Calculations on nickel replacing aluminum at a Σ9 (221)/[1$\bar{1}$0] symmetrical tilt grain boundary in RuAl with the CsCl structure (1.25 solute atoms per nm²) with GGA-PBEsol (remark: not checked against measurements) yield a most-stable-site segregation energy, bulk RuAl same-site reference, negative when bound of -0.27 eV.